Computed values

AlZr2NbO8 in I-4 by HSE06@PBE → computed lowest direct bandgap 5.194 eV